Computed values

Crystal & Space group & Case & Method & Remark & Result \\
\hline
SiGeO$_4$ & No. 1 & - & DD-PBE0+SOC & - & computed band gap 8.75 eV \\
TiAu$_2$Ga & No. 194 & constrained to the TiPt$_2$Ga lattice & r²SCAN & - & density of states within about 0.2 eV of the Fermi level 0.688 states/eV per atom \\
Pd$_2$AgZn & No. 225 & P = 16 GPa & optB88-vdW & without LO-TO splitting & top optical phonon 228 cm⁻¹ \\
Zn$_3$S$_2$Te & No. 156 & - & PET-OMat-S+D3(BJ) (machine-learned potential) & - & volume 22.2 Å³ per atom \\
Cd4Se3Te & Cmmm & - & r²SCAN & - & volume 24.3 Å³ per atom \\
FeNi$_3$ & No. 139 & - & r²SCAN & without LO-TO splitting & top optical phonon 288 cm⁻¹ \\
HfAu & P4/nmm & - & r²SCAN & - & lowest optical phonon at the zone centre (negative if imaginary) 94.30 cm⁻¹ \\
SrZn$_2$Pd$_3$ & No. 191 & - & r²SCAN & - & density 8.157 g/cm³; mean distance to the nearest neighbour 2.681 Å; lattice constant a 5.652 Å; lattice constant c 3.955 Å; mean distance from Zn to its 6 nearest neighbours 2.564 Å; mean distance from Pd to its 6 nearest neighbours 2.651 Å \\
Zr$_4$CN$_3$ & No. 47 & - & r2SCAN+SOC & - & volume 12.3 Å³ per atom \\
TiPdAu & No. 107 & under biaxial strain of -1% in the (110) plane & GGA-PBEsol & without LO-TO splitting & top optical phonon 227 cm⁻¹ \\
BaAl$_2$S$_4$ & No. 40 & - & GGA-PBEsol & - & energy of formation -1.45 eV per atom \\
TiGeS2Se2 & C2/m, #12 & keeping the SiGeS2Se2 lattice & rVV10 & - & density of states within about 0.2 eV of the Fermi level 0.273 states/eV per atom \\